Simulation summary

the gas-phase ion-pair formation e⁻ + FeCpCl(CO) → FeCp(CO)⁺ + Cl⁻ + e⁻ was studied in PBE0-D3(BJ)//ωB97X-D3(BJ) (remark: not checked against measurements; a ground state's spin is unsure), where its thermochemical threshold energy at 0 K equals 6.80 eV. Within B2GP-PLYP-D3(BJ)//ωB97X-D3(BJ), the gas-phase dissociative electron attachment e⁻ + InMe2(CH2tBu) → InMe2 + CH2tBu⁻ (remark: not checked against measurements) is found to have a thermochemical threshold energy at 0 K of 2.56 eV. the gas-phase dissociative electron attachment e⁻ + ZrCp(OH)2 → ZrCp(OH) + OH⁻ was studied in r2SCAN-D4//ωB97X-D3(BJ) (remark: not checked against measurements), where its thermochemical threshold energy at 0 K equals 3.71 eV. Within B2GP-PLYP-D3(BJ)//ωB97X-D3(BJ), the gas-phase dissociative electron attachment e⁻ + RuOF3 → RuF3⁻ + O (remark: not checked against measurements) is found to have a thermochemical threshold energy at 0 K of 1.25 eV. Within B2GP-PLYP-D3(BJ)//ωB97X-D3(BJ), the gas-phase dissociative ionization e⁻ + SiF4(NHMe2) → SiF4⁺ + HNMe2 + 2 e⁻ (remark: not checked against measurements) is found to have a thermochemical threshold energy at 0 K of 15.87 eV. Within B2GP-PLYP-D3(BJ)//ωB97X-D3(BJ), dissociative electron attachment to gas-phase TaBr2 yielding Br⁻ and TaBr (remark: not checked against measurements; includes a large, rough spin-orbit shift; a ground state's spin is unsure; spin-contaminated) is found to have a thermochemical threshold energy at 0 K of 1.32 eV. Within r2SCAN-D4//ωB97X-D3(BJ), the gas-phase dissociative electron attachment e⁻ + Si(NMe2)(OH) → Si(OH) + NMe2⁻ (remark: not checked against measurements) is found to have a thermochemical threshold energy at 0 K of 3.38 eV. Within PBE0-D3(BJ)//ωB97X-D3(BJ), the gas-phase ion-pair formation e⁻ + AlMeBr2 → AlMeBr⁺ + Br⁻ + e⁻ (remark: not checked against measurements) is found to have a thermochemical threshold energy at 0 K of 7.93 eV. the gas-phase dissociative ionization e⁻ + SiI(NMe2)2 → SiI(NMe2) + NMe2⁺ + 2 e⁻ was studied in PBE0-D3(BJ)//ωB97X-D3(BJ) (remark: not checked against measurements; a ground state's spin is unsure; the ion is taken intact, though it has a lower isomer), where its thermochemical threshold energy at 0 K equals 10.74 eV. the gas-phase ion-pair formation e⁻ + SiF2(OiPr) → SiF(OiPr)⁺ + F⁻ + e⁻ was studied in CCSD(T)//ωB97X-D3(BJ) (remark: not checked against measurements), where its thermochemical threshold energy at 0 K equals 10.42 eV. Within r2SCAN-D4//ωB97X-D3(BJ), dissociative electron attachment to gas-phase AlI3 yielding I⁻ and AlI2 (remark: not checked against measurements) is found to have a thermochemical threshold energy at 0 K of 0.24 eV. the gas-phase ion-pair formation e⁻ + GaMe(OH)2 → GaMe(OH)⁺ + OH⁻ + e⁻ was studied in B2GP-PLYP-D3(BJ)//ωB97X-D3(BJ) (remark: not checked against measurements), where its thermochemical threshold energy at 0 K equals 9.43 eV.